With r²SCAN, we obtain for Fe5CoNi4 in P4/m an E_form of -0.1 eV per atom.
With r2SCAN-L, we obtain for orthorhombic ScPtGe in Pnma, orthorhombic (remark: doubtful: it includes the strain energy of another functional's geometry) an E_form of -1.0 eV per atom.
Calculations on RbP2H3O6 in P-1 with r²SCAN yield an E_form of -1.8 eV per atom.
Calculations on a two-dimensional crystal of monoclinic Sn₄PtS₃Se₇ in Cm, monoclinic (1-layer) with SCAN+rVV10 (remark: doubtful: it includes the strain energy of another functional's geometry) yield an E_form of -0.4 eV per atom.
Calculations on orthorhombic CuGa₂PSeS in C222₁, orthorhombic with TM yield an E_form of -0.4 eV per atom.
With HSE, we obtain for tetragonal La₂Ir₂Pt₂P₃ in I4̄m2, tetragonal (remark: doubtful: it includes the strain energy of another functional's geometry) an E_form of -1.3 eV per atom.
With mBEEF, we obtain for tetragonal CsRbPdH₄ in P4̄n2, tetragonal an E_form of -0.4 eV per atom.
Calculations on tetragonal FeRhCu₂ in I4̄m2, tetragonal with OFR2 (remark: doubtful: it includes the strain energy of another functional's geometry) yield an E_form of 0.0 eV per atom.
With GGA-PBEsol, we obtain for Mg2TeS5 in C2/c an E_form of -0.6 eV per atom.
With GGA-PBEsol, we obtain for orthorhombic ZrPt₄Hg₂Au₂ in Imm2, orthorhombic an E_form of -0.2 eV per atom.
Calculations on orthorhombic HfSi₂C₃ in Imm2, orthorhombic with HSE yield an E_form of -0.1 eV per atom.
Calculations on tetragonal Hg₂SiS₄ in I4̄2m, tetragonal with r²SCAN yield an E_form of -0.5 eV per atom.
Calculations on triclinic RbSe₃ in P1̄, triclinic with GGA-PBEsol (remark: doubtful: it relaxed to a cell whose proportions differ from the given one's by over 8%) yield an E_form of -0.5 eV per atom.
Calculations on Ba2Pt2Al in R-3m with PET-OMat-S (machine-learned potential) yield an E_form of -0.8 eV per atom.
Calculations on MgLaZn2In in I-4m2 with GGA-PBEsol yield an E_form of -0.4 eV per atom.
Calculations on trigonal Ga₄NP₂As in P3m1, trigonal with GGA-PBEsol yield an E_form of -0.2 eV per atom.